First-principles data

Calculations on wurtzite-structure AlN containing 16.7 at.% zinc and 16.7 at.% hafnium relative to total cations ((0001) film, +1% biaxial strain, one Al32Zn8Hf8N48 SQS, single-domain) with LDA (remark: not checked against measurements) yield an elastic stiffness coefficient c11 (Voigt notation) of 308 GPa, an elastic stiffness coefficient c12 (Voigt notation) of 141 GPa, an elastic stiffness coefficient c13 (Voigt notation) of 129 GPa, an elastic stiffness coefficient c33 (Voigt notation) of 230 GPa and an elastic stiffness coefficient c44 (Voigt notation) of 96 GPa. Calculations on a vacancy–S defect pair (V(O)–S(O)) in baddeleyite-type HfO2 (charge state +2, at the O site coordinated by 3 Hf at 2.04–2.14 Å) with r²SCAN yield a q_Bader(Hf) for one atom 2.0 Å from the defect center of 2.53 e, a q_Bader(O) for one atom 2.5 Å from the defect center of -1.30 e, a q_Bader(O) for one atom 2.6 Å from the defect center of -1.36 e, a Hf Bader charge (mean of 3 atoms, 2.7 Å from defect centre) of 2.59 e, a q_Bader(O) for one atom 2.8 Å from the defect center of -1.33 e and a q_Bader(O) for one atom 3.0 Å from the defect center of -1.37 e. Calculations on an O atom (bonded to 1 In, 1 Ga and 2 Zn at 1.86 to 2.46 Å) in amorphous In-Ga-Zn oxide (In:Ga:Zn = 1:1:4) (defect-free, quenched sample 4) with r²SCAN (remark: such values missed their lab check; a learned potential made the glass) yield a ¹⁷O NMR quadrupolar coupling parameter C_Q of -3.05 MHz and a η_Q of 0.85. With r²SCAN, we obtain for a S–C defect pair (S(O)–C(O)) in α-quartz SiO2 (space group P3221, no. 154) (q = 0, point group C1) a C–S bond length at the defect of 1.783 angstrom and a total spin moment m_spin of 0 Bohr magnetons. With PBEsol in Quantum ESPRESSO on r2SCAN+rVV10 geometries, we obtain for the NiSi2(001)/Pca2_1-ZrO2(001)/NiSi2(001) junction in short circuit with Si termination of both electrodes (monodomain ferroelectric 8 cation layers thick, NiSi2 (CaF2 structure) constrained to its in-plane lattice, abrupt interfaces, polarization with respect to Fm-3m fluorite) (remark: not checked against measurements; the electrode is strained by up to 5.8%; an electrode reconstructed) a through-thickness electric field in the film (positive along P, negative against it) of -0.4 MV/cm. Calculations on decomposition of adsorbed MoO(CH3)Cl2 to adsorbed MoOCl2 and adsorbed CH3 on the Mo(110) surface with harmonic transition-state theory on optB88-vdW//rev-vdW-DF2 (remark: the same calculation in rev-vdW-DF2 missed its lab check on barriers; a bond is so stretched that an adsorbate may be little more than its pieces; the barrier may be far too high, as the path may not begin at the reactant's lowest pose; further bonds break past the saddle) yield a 200 °C forward rate constant, log10(k/s⁻¹) of 8.9, a 300 °C forward rate constant, log10(k/s⁻¹) of 9.5 and a 400 °C forward rate constant, log10(k/s⁻¹) of 10.0. Calculations on gaseous SiF2I2 (name: difluorodiiodosilane) with ωB97M-V without VV10//ωB97X-D3(BJ) yield a permanent dipole moment of 1.19 D. With PBE0-D3(BJ), we obtain for the gas-phase reaction GeHI3 → GeHI2 + I a BDE at 298 K of 240.1 kJ/mol and an entropy of reaction at 298 K and 1 bar of 147 J/(mol K). With HSE06 on r2SCAN geometries, we obtain for a Zn atom (neighbours O at 1.97, 1.99 and 2.03 Å; H at 1.59 Å; nearest metal Zn at 2.75 Å; 1.59 Å from the defect) at an O vacancy holding one H (charge -1; as H on metal; the missing O was bonded to 1 In and 3 Zn; nearest metals Zn at 1.5 Å, Zn at 1.7 Å, Zn at 1.8 Å, Zn at 2.6 Å and Zn at 2.9 Å) in amorphous In-Zn-O with In:Zn = 1:3 (remark: such values missed their lab check; a learned potential made the glass; metals trap two of the electrons, and in HSE06 such forms are almost never as stable as charge +1) a nuclear quadrupole coupling constant C_Q of ⁶⁷Zn of -24.2 MHz and a η_Q of 0.15. Calculations on VZn3 (space group Pm-3m, no. 221) with RPBE//rev-vdW-DF2 (remark: not checked against measurements) yield a Δ_fG at T = 200 °C within the harmonic approximation of 0.008 eV/atom, a Δ_fG at T = 300 °C within the harmonic approximation of 0.017 eV/atom and a Δ_fG at T = 400 °C within the harmonic approximation of 0.026 eV/atom. With r²SCAN, we obtain for an O atom (bonded to 4 In; 3.12 Å from the defect) at interstitial H (charge +1; as a hydroxyl; nearest metals In at 2.6 Å, In at 2.6 Å, In at 2.6 Å, In at 3.1 Å and In at 3.5 Å) in In2O3 with an amorphous structure (remark: not checked against measurements; a learned potential made the glass; without the cell's charged background, about 0.2 eV higher per unit of positive charge; with the core hole its sign may differ) an initial-state ΔBE(O 1s) vs. the O mean in the defect-free film of 0.17 eV and an initial-state O 1s core-level binding energy shift relative to the same atom in the defect-free structure of -0.02 eV. Calculations on diffusion of interstitial Cl in Al3Sc (space group Pm-3m, no. 221) with PBEsol + harmonic transition-state theory on rescaled r2SCAN geometries and vibrations (remark: not checked against measurements; most of the impurity would be trapped at vacancies, so a measured diffusivity would be lower) yield a base-10 logarithm of the diffusivity D (m²/s) at 100 °C of -11.9, a base-10 logarithm of the diffusivity D (m²/s) at 400 °C of -9.8, a base-10 logarithm of the diffusivity D (m²/s) at 800 °C of -8.9, an apparent activation energy of the diffusion coefficient at 400 °C of 0.34 eV and a log10 D_0 (D_0 in m²/s, T = 400 °C) of -7.3. Calculations on an O atom (bonded to 3 In; 3.13 Å from the defect) at an O vacancy holding one H (charge +1; as H on metal; the missing O was bonded to 3 In and 1 Ga; nearest metals Ga at 1.7 Å, In at 2.3 Å, In at 2.6 Å, In at 2.7 Å and In at 3.3 Å) in amorphous 3:1:1 indium-gallium-zinc oxide with r²SCAN (remark: such values missed their lab check; a learned potential made the glass) yield a ¹⁷O NMR quadrupolar coupling parameter C_Q of 4.67 MHz and a η_Q of 0.28. Calculations on a freestanding 0.45-nm-diameter nanowire oriented along the [010] direction of Ru2Si (space group Pnma, no. 62) (5 atoms/cell, cell formula Ru3Si2) with RPBE on rescaled r2SCAN geometries yield a maximum magnetic moment per atomic site of 1.02 Bohr magnetons, a lowest site magnetic moment (largest moment taken as positive) of 0.00 Bohr magnetons and a sum of local magnetic moments per 5-atom cell of 1.34 Bohr magnetons. With r2SCAN+rVV10//rev-vdW-DF2, we obtain for *CH3N(C)CH2CN(CH2)CH3 → *CH3N(C)CH2CN(CH)CH3 + *H over Ni(111) (remark: not checked against measurements) a ΔE_rxn (species adsorbed separately) of -0.05 eV. Calculations on the Sb + Bi system (two neutral atoms in free space) (lowest electronic state found, head-on collision, vs. center-of-mass energy) with scalar-relativistic Hartree-Fock (remark: not checked against measurements) yield a classical turning point at 300 eV of 1.056 angstrom, a classical turning point at 1000 eV of 0.790 angstrom and a classical turning point at 3000 eV of 0.578 angstrom.